First-principles data

amorphous gallium zinc oxide with an atomic Ga:Zn ratio of 2:1, O atom (bonded to 2 Ga and 1 Zn; 2.89 Å from the defect) at an O vacancy holding one H (charge +1; as H on metal; the missing O was bonded to 3 Ga; nearest metals Ga at 1.8 Å, Ga at 1.9 Å, Ga at 2.9 Å, Ga at 3.5 Å and Zn at 3.5 Å)
functional: LAK on r2SCAN geometries
remark: such values missed their lab check; a learned potential made the glass
¹⁷O quadrupole coupling C_Q (eQV_zz/h): 4.95 MHz

rhombohedral LaAlO₃, Asᵢ defect
functional: HSE06
remark: a lower state may be missing; the guest may have taken a host atom's site; this method missed its lab check
highest stable defect charge state: 5 e
q_min (lowest stable charge state): -3 e

encounter complex of MoI₄ and H₂O en route to the oxidative-addition product MoH(OH)I₄ in the gas phase, spin triplet
functional: PW6B95-D3(BJ)//ωB97X-D3(BJ)
remark: not checked against measurements
ΔH(298 K) relative to separated reactants: -43.9 kJ/mol

amorphous indium zinc oxide with an atomic In:Zn ratio of 2:1, O atom (bonded to 3 In and 1 Zn; to 4 In and 1 Zn without the defect; 4.00 Å from the defect) at an O vacancy holding two H (charge +2; as one H on metal and a hydroxyl; the missing O was bonded to 2 In and 2 Zn; nearest metals Zn at 2.2 Å, In at 2.2 Å, Zn at 2.3 Å, In at 2.6 Å and In at 2.9 Å)
functional: r2SCAN
remark: such values missed their lab check; a learned potential made the glass; includes a lasting rearrangement of the glass
¹⁷O quadrupole coupling C_Q (eQV_zz/h): -1.56 MHz
electric-field-gradient (EFG) asymmetry η: 0.77

addition MoOCl₄(g) + H₂S(g) → Mo(OH)(SH)Cl₄(g)
functional: PBE0-D3(BJ)//ωB97X-D3(BJ)
remark: not checked against measurements
ΔH_r(T = 298 K): 66.6 kJ/mol

a-InGaZnO (In:Ga:Zn = 1:4:1), O atom (bonded to 2 Ga and 1 Zn; 2.79 Å from the defect) at interstitial H (charge +1; as a hydroxyl; nearest metals Ga at 2.4 Å, Zn at 2.5 Å, Ga at 3.1 Å, Ga at 3.2 Å and Ga at 3.3 Å)
functional: HSE06 on r2SCAN geometries
remark: such values missed their lab check; a learned potential made the glass; includes a lasting rearrangement of the glass
¹⁷O quadrupole coupling C_Q (eQV_zz/h): -5.39 MHz

diffusion of the pair of substitutional Al and a vacancy on Si sites along the coincidence interface of tetragonal WSi2(110) with Ti-terminated TiN(111), 4:9 coincidence cell, rotation angle 0.2°, TiN strained by 1.2% and 0.4%
functional: r2SCAN
remark: this method missed its lab check; an idealized interface
barrier height for diffusive migration along [1̄11]: 2.12 eV
activation energy for in-plane migration normal to [1̄11]: 2.12 eV
lowest activation energy for migration along the boundary minus that in the bulk: 1.45 eV
migration barrier in the easiest direction minus the bulk's, plus the segregation energy: 0.98 eV

OH-terminated α-cristobalite SiO₂(101) with 4.9 single Si-OH groups per nm², band of the torsion of OH bonded to Si (one mode per cell) at the reacting site after the step O-H* + Hf(MeCp)2Me(OMe) → O-Hf(MeCp)Me(OMe)* + MeCpH, simulation cell of 1.6 nm²
functional: rev-vdW-DF2
remark: not checked against measurements; the product may have lower forms
absolute IR intensity A per cell (E-field perpendicular to the surface): 6.3 km/mol